Computed values

compound & symmetry & theory & result \\
\hline
double perovskite ZnUBa$_2$O$_6$ & - & EV93 & average ε$_∞$ 4.687; long-wavelength index of refraction (isotropic average) 2.165; birefringence (n$_e$ − n$_o$) 0.000 \\
orthorhombic CaCsClBr$_2$ & Cmcm & DFT-r2SCAN & minimum optical phonon frequency ω$_{min}$ at the Γ point (imaginary modes negative) 40.52 1/cm \\